1. Pb2Sn2S3Se (P1), neutral S-on-Se antisite, 32-atom cell, from the pure elements: GGA-PBEsol formation energy -0.07 eV
2. GaAl5AsP5 (Pmm2), neutral Al-on-P antisite (next to 2 Al and 2 Ga), 24-atom cell, from the pure elements: r²SCAN (remark: doubtful: it includes the strain energy of another functional's geometry) formation energy 3.87 eV
3. WMoTe4 (P-6m2), neutral Mo-on-Te antisite (next to 3 Mo), 24-atom cell, from the pure elements: r²SCAN (remark: doubtful: it includes the strain energy of another functional's geometry) formation energy 4.33 eV
4. In4AlGaP4As2 (P2), neutral As-on-P antisite, 24-atom cell, from the pure elements: PET-OMat-S (machine-learned potential) formation energy 0.10 eV
5. tetragonal Na4BaS2Br2 (P4/mmm), neutral H_{i}, 36-atom host supercell, chemical potentials taken from the elemental phases: PBE+D3(BJ) (remark: doubtful: it includes the strain energy of another functional's geometry) formation energy 1.64 eV
6. demicheleite-(Cl) (BiSCl) (Pnma), neutral S_{Cl}, 24-atom host supercell, chemical potentials taken from the elemental phases: PBEsol+D3 (remark: doubtful: it includes the strain energy of another functional's geometry) formation energy 2.31 eV
7. PdTe2 (P-3m1), neutral Pd vacancy, 27-atom cell, Te-rich: r²SCAN formation energy 0.60 eV
8. C54 TiSi2 (Fddd), neutral Si-on-Ti antisite, 36-atom cell, Si-rich: r²SCAN (remark: doubtful: it includes the strain energy of another functional's geometry) formation energy 3.20 eV
9. hexagonal MoN (P63/mmc), neutral Vac_{Mo} (site 2 of 2), N-rich case, periodic cell with 32 atoms: GGA-PBE (remark: doubtful: it includes the strain energy of another functional's geometry) formation energy -1.18 eV
10. rhombohedral In2Ga2AlAs5 (R3m), neutral Al_{In} (site 1 of 2), 40-atom host supercell, chemical potentials taken from the elemental phases: r2SCAN+D3(BJ)-ATM (remark: doubtful: it includes the strain energy of another functional's geometry) formation energy -0.39 eV
11. tetragonal CSi5N8 (I-4), neutral Si_{C}, 56-atom host supercell, chemical potentials taken from the elemental phases: GGA-PBE (remark: doubtful: it includes the strain energy of another functional's geometry) formation energy -4.60 eV
12. tetragonal Cu2GaAlSe4 (I-4), neutral Vac_{Ga}, 40-atom host supercell, chemical potentials taken from the elemental phases: LDA (remark: doubtful: it includes the strain energy of another functional's geometry) formation energy 2.76 eV
13. trigonal Mg4CdZnO6 (P-3m1), neutral Cd_{Mg} (site 2 of 2), 48-atom host supercell, chemical potentials taken from the elemental phases: PET-OMat-S (machine-learned potential) formation energy 4.01 eV
14. rhombohedral K2O6BrCl (R3m), neutral Vac_{Cl}, 70-atom host supercell, chemical potentials taken from the elemental phases: r²SCAN formation energy 1.64 eV
15. rhombohedral TaNbC2 (R-3m), neutral Vac_{Nb}, 28-atom host supercell, chemical potentials taken from the elemental phases: r²SCAN formation energy 3.81 eV
16. triclinic ScInN2 (P-1), neutral Vac_{Sc} (site 1 of 2), 24-atom host supercell, chemical potentials taken from the elemental phases: r²SCAN formation energy 9.58 eV